First-principles data

Compound; Space group; Functional; Computed bandgap [eV]
GaZn₃La₄; R3̄m; DFT (PBEsol); 0.0